We ran r2SCAN on HfZr3O2 (space group C2/m) and found that its formation energy is -1.9 eV/atom.
When Na2PbGeTeSe3 (space group Cm) is calculated with PBEsol (remark: doubtful), the mean electronic relative permittivity is 10.38 and the long-wavelength refractive index (mean over directions) is 3.221.
When chlorine monofluoride (space group P2₁/c) (at p = 3 GPa) is calculated with rVV10, the lowest optical phonon at the zone centre (negative if imaginary) is 73.99 cm⁻¹.
We ran PBEsol on Y₂HfIn₃ (space group P4/mmm) and found that its volume is 24 Å³/atom.